We ran r2SCAN on NaYb<sub>2</sub>F<sub>7</sub> [Cmm2, No. 35] and found that its closest Yb–F contact distance is 2.14 angstrom and its closest Na–F contact distance is 2.19 angstrom.
We ran r2SCAN on CaPdNpSe<sub>3</sub> [P2<sub>1</sub>/m, No. 11] and found that its closest Pd–Se contact distance is 2.51 angstrom, its closest Np–Se contact distance is 2.80 angstrom and its closest Ca–Se contact distance is 3.01 angstrom.
We ran r2SCAN on Ag2InF5 [Cmcm] and found that its closest In–F contact distance is 2.04 angstrom and its closest Ag–F contact distance is 2.32 angstrom.
We ran r2SCAN on SrPdIn [C2/m, No. 12] and found that its closest Pd–In contact distance is 2.70 angstrom and its closest Sr–Pd contact distance is 2.96 angstrom.